When orthorhombic K<sub>4</sub>AgPbBi<sub>2</sub> (space group Pma2) is calculated with r2SCAN+rVV10, the formation energy is -0.38 eV per atom.

We ran DFT-r2SCAN on rhombohedral TiNbCN (space group R3m) and found that its formation energy is -1.22 eV per atom.